| Formula | System | Method | Remark | Bader net atomic charge of the reacting N at the saddle point [e] | Bader net atomic charge of the reacting H at the saddle point [e] | Bader net atomic charge of the reacting Hf at the saddle point [e] | Bader net atomic charge of the reacting O at the saddle point [e] |
|---|---|---|---|---|---|---|---|
| amorphous Si3N4 with 4.3×10¹⁴ cm⁻² NH2 and 4.3×10¹⁴ cm⁻² NH | reaction N-H* + HfCp(OMe)3 → N-Hf(C5H5)(OMe)2* + MeOH (HfCp(OMe)3 = (cyclopentadienyl)trimethoxohafnium), 1.16 nm² surface unit cell | r2SCAN+rVV10 | one patch of a glass that a learned potential made; the slab has a lower form | -1.76 | 0.57 | 2.55 | -1.23 |